With r2SCAN+rVV10, we obtain for Y8GeTe4S3 (#166) a worst-axis resistivity scaling figure of merit ρ_0 × λ of 55.6 ×10⁻¹⁶ Ω m².
Calculations on Y2AgAl (#123) with r²SCAN yield a worst-axis resistivity scaling figure of merit ρ_0 × λ of 14.8 ×10⁻¹⁶ Ω m².
Calculations on CaZn2Al2 (I4/mmm) with r²SCAN yield a worst-axis resistivity scaling figure of merit ρ_0 × λ of 13.0 ×10⁻¹⁶ Ω m².
With r²SCAN, we obtain for BaSr2Ga4 (#71) a worst-axis resistivity scaling figure of merit ρ_0 × λ of 43.1 ×10⁻¹⁶ Ω m².
With r²SCAN, we obtain for Zr4CuAg (#123) a worst-axis resistivity scaling figure of merit ρ_0 × λ of 29.8 ×10⁻¹⁶ Ω m².
With r²SCAN, we obtain for Zr6FeAl2 (#189) a worst-axis resistivity scaling figure of merit ρ_0 × λ of 43.0 ×10⁻¹⁶ Ω m².
Calculations on VAu8 (I4/mmm) with r²SCAN yield a worst-axis resistivity scaling figure of merit ρ_0 × λ of 20.2 ×10⁻¹⁶ Ω m².
Calculations on CaRuB4 (#55) with r²SCAN yield a worst-axis resistivity scaling figure of merit ρ_0 × λ of 59.4 ×10⁻¹⁶ Ω m².